| Compound | Space group | System | Method | Remark | Surface energy [J/m²] | measured |
|---|---|---|---|---|---|---|
| rhombohedral Zr$_{2}$Hf$_{2}$C$_{3}$N(11-20) surface | R-3m | 4.9 Å film | DFT (LDA) | doubtful: it includes the strain energy of another functional's geometry | 3.97 | - |
| WC-type WN(11-20) surface | - | 5.7 Å film | DFT-PBE | - | 1.67 | - |
| TiZnTe4(100) slab | P2/m | film thickness 5.9 Å | DFT-PBEsol | - | 0.20 | - |
| Al2GeSiO7 | Cm | (010) surface, 7.8 Å film | DFT (LDA) | doubtful: it includes the strain energy of another functional's geometry | 1.98 | - |
| monoclinic magnesium lead tin sulfide (MgPb$_{4}$SnS$_{6}$) | P2/m | (1 1 0)-oriented surface, 3.6 Å film | DFT-PBEsol | doubtful: it includes the strain energy of another functional's geometry | 0.51 | - |
| monoclinic Ag$_{2}$CO$_{3}$(0 0 1) surface | P2$_{1}$/m | 14.8 Å film | r²SCAN+D3(BJ) | - | 0.72 | - |
| CoFe | Cmmm | (100) surface, 6.9 Å film | DFT-PBEsol | - | 2.89 | - |
| Zr2Ag | I4/mmm | (001) surface, 6.0 Å film | DFT-PBEsol | - | 2.43 | - |
| shcherbinaite (V$_{2}$O$_{5}$) | - | (0 1 0)-oriented surface, 5.8 Å film | SevenNet-0 (machine-learned potential) | - | 0.55 | - |
| PtCu2 | Immm | (110) surface, 10.9 Å film | MEAM (force field) | - | 1.49 | - |
| Cd | Fm-3m | (001) surface, 13.5 Å film | revPBE+D3(BJ) | - | 1.04 | Cd (phase not stated): mean surface energy 0.67 J/m² (573 K) |
| rock-salt RbBr(0 0 1) surface | Fm-3m | 6.8 Å film | DFT-PBE | - | 0.09 | - |
| trigonal LiMg$_{2}$ intermetallic | P-3m1 | (10-10)-oriented surface, 10.9 Å film | PET-OMAD-S (machine-learned potential) | - | 0.60 | - |
| WMo2 | Fmmm | (100) surface, 7.8 Å film | DFT-r2SCAN | doubtful: it includes the strain energy of another functional's geometry | 3.82 | - |
| orthorhombic scandium aluminum nitride (Sc$_{2}$AlN$_{3}$) | Immm | (0 0 1)-oriented surface, 9.2 Å film | MACE-MPA-0 (machine-learned potential) | - | 2.40 | - |
| fluorite-type NiSi$_{2}$(1 1 1) surface | - | 6.3 Å film | DFT-PBEsol | doubtful: it includes the strain energy of another functional's geometry | 1.24 | - |
| orthorhombic platinum nickel silicide (PtNiSi$_{2}$) | Pmn2$_{1}$ | (1 0 0)-oriented surface, 8.8 Å film | DFT-PBE | - | 1.58 | - |
| InBi | P4/nmm | (001) surface, 20.1 Å film | MACE-MPA-0 (machine-learned potential) | - | 0.13 | - |
| hexagonal Pt$_{2}$Sn$_{3}$ intermetallic | P6$_{3}$/mmc | (0001)-oriented surface, 19.5 Å film | PET-OMAD-S (machine-learned potential) | - | 0.85 | - |
| WGeSi | I4mm | (110) surface, 4.6 Å film | DFT-PBEsol | - | 2.16 | - |
| tetragonal Hf$_{2}$Cd intermetallic | I4/mmm | (0 0 1)-oriented surface, 13.7 Å film | MACE-MPA-0 (machine-learned potential) | - | 2.52 | - |
| orthorhombic platinum iridium silicide (PtIrSi$_{2}$) | Pmn2$_{1}$ | (1 0 0)-oriented surface, 3.5 Å film | DFT-PBEsol | - | 1.70 | - |
| hexagonal BaTl$_{2}$ intermetallic | P6$_{3}$/mmc | (10-10)-oriented surface, 13.6 Å film | DFT (LDA) | doubtful: it includes the strain energy of another functional's geometry | 0.99 | - |
| trigonal scandium indium aluminum nitride (ScInAlN$_{3}$) | P3m1 | (11-20)-oriented surface, 6.2 Å film | revPBE | doubtful: it includes the strain energy of another functional's geometry | 1.79 | - |